First-principles data

Imm2 Cu2GeTe3(010) on P42/mnm GeO2(110), fit 2 / r2SCAN+rVV10 / minimum atom–atom distance between film and substrate: 2.11 Å / interfacial dipole: -1.15 eV
ZnSb (010) (Pbca)/Cu2O (110) (Pn-3m) junction / r2SCAN+rVV10 / minimum atom–atom distance between film and substrate: 1.99 Å
Ta (110) (Im-3m)/La2Si2O7 (011) (P2_1/c) junction / r2SCAN+rVV10 / minimum atom–atom distance between film and substrate: 2.06 Å / interfacial dipole: 4.14 eV
ZrSiSe (001) (P4/nmm)/Sb2TeSe2 (0001) (R3m) junction / r2SCAN+rVV10 / minimum atom–atom distance between film and substrate: 3.72 Å